Calculations on an O atom (bonded to 1 In, 1 Ga and 1 Zn; 2.91 Å from the defect) at interstitial H (charge -1; as H on metal; nearest metals Zn at 1.7 Å, In at 1.9 Å, Zn at 2.6 Å, Zn at 3.4 Å and Ga at 3.4 Å) in amorphous form of InGaZnO4 with r2SCAN (remark: not checked against measurements; a learned potential made the glass; usually not the lowest form at this charge; without the cell's charged background, about 0.2 eV higher per unit of positive charge; with the core hole its sign may differ) yield an O 1s binding energy shift in the initial-state approximation, relative to the O mean in the pristine film of -0.08 eV and an O 1s binding energy shift in the initial-state approximation, relative to the same atom without the defect of -0.10 eV.